Ge1 O8 Zr3 (Amm2, #38) | MACE-MPA-0+D3(BJ) (machine-learned potential) | frequency of the lowest Γ-point optical mode (negative values denote imaginary frequencies): -36.89 cm^-1
MoTe2, sheet | DFT (PBE) (remark: without LO-TO splitting) | maximum zone-center phonon frequency (no LO-TO splitting): 276 cm^-1
Ag1 Ga1 S1 Se1 (Cc, #9) | DFT (LDA) | mean atomic volume: 22 Å^3/atom
θ-TaN (P-6m2), +3.6% uniaxial strain along [0001] | DFT (r2SCAN) | electronic density of states near the Fermi level (within about 0.2 eV): 0.027 states/eV per atom | elastic strain energy: 33.26 meV per atom | σ (uniaxial, tension positive): 26.95 GPa